r²SCAN+U and HSE06 run on CaCoTeO₆ [#5] finished: C44 = 48.1 GPa, C55 = 49.6 GPa, C66 = 74.9 GPa, C15 = 14.1 GPa, C25 = -15.3 GPa, C35 = 1.6 GPa
r²SCAN+rVV10 and r²SCAN run on germanium(IV) selenide (GeSe₂) [#43] finished: C44 = 7.3 GPa, C55 = 17.3 GPa, C66 = 13.5 GPa
r2SCAN run on ordered Sc₀.₂₅Ga₀.₇₅N [#8] finished: C46 = -4.4 GPa
r2SCAN run on Sm₃AgSiS₇ [#173] finished: C11 = 122 GPa, C12 = 41.5 GPa, C13 = 53.0 GPa, C33 = 125 GPa, C44 = 36.9 GPa
r²SCAN+rVV10 and PBEsol+U run on MnIn₂Se₂S₂ [#5] finished: C46 = -0.3 GPa
r²SCAN+rVV10 and r²SCAN run on AgCuAl₂Te₄ (silver copper aluminum telluride) [#121] finished: C11 = 73.3 GPa, C12 = 48.2 GPa, C13 = 45.6 GPa, C33 = 72.8 GPa, C44 = 27.6 GPa, C66 = 30.0 GPa
r2SCAN run on Ag₂PbGeS₄ [#40] finished: C44 = 18.5 GPa, C55 = 11.9 GPa, C66 = 5.5 GPa
r2SCAN run on Ag₂InBS₄ [#82] finished: C16 = 0.3 GPa
r2SCAN run on Sr₄O(SeO₃)Se₂ [#6] finished: C11 = 108 GPa, C12 = 29.1 GPa, C13 = 27.9 GPa, C22 = 87.3 GPa, C23 = 46.2 GPa, C33 = 65.8 GPa
r²SCAN+rVV10 and r²SCAN run on ordered Cd₀.₈Zn₀.₂Se [#160] finished: C11 = 80.2 GPa, C12 = 43.4 GPa, C13 = 40.9 GPa, C33 = 93.1 GPa, C44 = 13.4 GPa, C14 = -6.5 GPa
r2SCAN run on Zr₃SnO₈ (zirconium tin oxide) [#215] finished: C11 = 367 GPa, C12 = 159 GPa, C44 = 29.0 GPa
r²SCAN+rVV10 and r²SCAN run on Cd2ZnTe2Se [Cmc21] finished: C11 = 74.3 GPa, C12 = 41.4 GPa, C13 = 32.8 GPa, C22 = 73.1 GPa, C23 = 32.0 GPa, C33 = 85.6 GPa
r2SCAN run on Sr₂ZnHfS₅ (strontium zinc hafnium sulfide) [#36] finished: C11 = 130 GPa, C12 = 28.8 GPa, C13 = 29.0 GPa, C22 = 80.0 GPa, C23 = 41.0 GPa, C33 = 70.3 GPa
r2SCAN run on B3 aluminum monophosphide finished: C11 = 137 GPa, C12 = 67.3 GPa, C44 = 67.0 GPa
r²SCAN+rVV10 and r²SCAN run on MgCdZn₂Se₄ (magnesium cadmium zinc selenide) [#121] finished: C11 = 74.6 GPa, C12 = 50.9 GPa, C13 = 51.2 GPa, C33 = 80.1 GPa, C44 = 28.7 GPa, C66 = 31.7 GPa
r2SCAN run on kilchoanite (tricalcium disilicate) finished: C44 = 54.1 GPa, C55 = 43.7 GPa, C66 = 57.8 GPa